{"formula": "(In2O3)0.37(SnO2)0.329(ZnO)0.192(SiO2)0.11 glass", "xc": "r2SCAN meta-GGA", "remark": "a learned potential made the glass", "static dielectric constant": 15.3}
{"formula": "(Ta2O5)0.55(ZrO2)0.45 glass", "xc": "r2SCAN meta-GGA", "remark": "a learned potential made the glass", "static dielectric constant": 19.8}
{"formula": "amorphous Zr63Si29Y8 oxide", "xc": "r²SCAN+rVV10", "remark": "a learned potential made the glass", "gravimetric density [g/cm^3]": 4.546, "elastic modulus [GPa]": 117, "average cation coordination": 5.71, "average distance between bonded atoms [angstrom]": 2.047, "energy of formation from the elements [eV/atom]": -3.46}
{"formula": "Si0.72Ca0.17Y0.11O0.91N0.58 glass", "xc": "r²SCAN with HSE06's shift", "remark": "a learned potential made the glass", "calculated Tauc bandgap Eg [eV]": 5.01, "index of refraction (n) for 633 nm light": 1.805}